First-principles data

Calculations on AgTaN2 in I-42d with HSE12s yield a CBM effective mass of 0.45 m_e.

With r2SCAN, we obtain for Ag2SnTe3 in Cmc2_1 an atomic volume of 33.7 Å^3/atom.